First-principles data

* W2MoS3Se3, P substituting for Se (site 3 of 3) in a sheet, 16.7% P: HSE06 (remark: doubtful) net spin magnetization integrated over the cell 0.000 μ_B, highest spin moment of any atom 0.000 μ_B
* In5GaP5Sb (P3m1), Se replacing P (Se_P) (site 3 of 5), 20% Se-doped: PBEsol (remark: doubtful) net spin magnetization integrated over the cell 0.000 μ_B, highest spin moment of any atom 0.000 μ_B
* MgCdZnO3 (P3m1), Li replacing Zn (Li_Zn), 1/4 substitution: PBE+U net spin magnetization integrated over the cell 1 μ_B, highest spin moment of any atom 0.110 μ_B
* Cs2Al2As2O7 (C2), N replacing O (N_O) (site 2 of 3), 1/14 substitution: r2SCAN net spin magnetization integrated over the cell 1 μ_B, highest spin moment of any atom 0.565 μ_B
* Ga5Al2Sb7 (Imm2), neutral vacant Al site (Va_Al), 28-atom simulation cell: PBEsol (remark: doubtful) net spin magnetization integrated over the cell 0.170 μ_B, highest spin moment of any atom 0.025 μ_B
* lonsdaleite (carbon) (P6_3/mmc), neutral H interstitial (H_i), 72-atom simulation cell: r2SCAN+rVV10 net spin magnetization integrated over the cell 1 μ_B, highest spin moment of any atom 0.142 μ_B
* Cd3SSe2 (Cm), neutral vacant Cd site (Va_Cd) (site 1 of 6), 36-atom simulation cell: r2SCAN (remark: doubtful: the moment doesn't fit the electron count, so bands are partly filled on this k-mesh) net spin magnetization integrated over the cell 1.182 μ_B, highest spin moment of any atom 0.182 μ_B
* rutile-type calcium dibromide (P4_2/mnm), neutral vacant Br site (Va_Br), 24-atom simulation cell: PBEsol net spin magnetization integrated over the cell 1 μ_B, highest spin moment of any atom 0.032 μ_B